1. bare Ge(100), with buckled dimers (p(2×2)), etch step SF4(g) → F (on 1 Ge) + SF3 (on 1 Ge) (SF4 breaking its S-F bond), 1.28 nm² cell: r2SCAN+rVV10 (remark: not checked against measurements) adsorption energy E$_{ads}$ before reaction (negative = exothermic) -0.55 eV, reaction energy ΔE$_{r}$ (product relative to isolated reactants) -2.69 eV
2. adsorbate-free Si(001)-(2×1) with one Ga atom immediately below the reaction site, reaction PH3(g) → PH2* + H* (dissociative adsorption) at the two atoms of one dimer (bare Si and bare Si), 2.36 nm² simulation cell: r2SCAN+rVV10 (remark: not checked against measurements; the adsorbed state is at another site) E$_{ads}$ before reaction (negative = bound) -1.29 eV
3. Si(110) surface with each topmost Si atom bonded to one H atom, etch step (*Si)(*SiH)2Si(OH) + HF(g) → (*Si)(*SiH)SiF(OH) + *SiH2 (HF breaking the Si-Si chain bond), lateral cell size: 1.25 nm²: HSE06-D3(BJ)//r2SCAN+rVV10 (remark: not checked against measurements) adsorption energy E$_{ads}$ before reaction (negative = exothermic) -0.43 eV, reaction energy ΔE$_{r}$ (product relative to isolated reactants) -0.10 eV
4. silanol-terminated SiO$_{2}$(101) in the α-cristobalite structure, α$_{OH}$ = 4.9 OH/nm² (single silanols only), reaction O-H* + RuCp2 → O-Ru(C5H5)* + CpH (first ligand exchange), 1.63 nm² simulation cell: HSE06-D3(BJ)//r2SCAN+rVV10 (remark: not checked against measurements) E$_{ads}$ before reaction (negative = bound) -0.89 eV, E$_{rxn}$ (separated products vs. separated reactants) 2.22 eV, reaction energy at the most stable site found, from separated reactants to separated products 1.97 eV, reaction energy ΔE, separated reactants → adsorbed products (before desorption) 0.58 eV, energy cost of desorbing the gaseous product from the surface 1.64 eV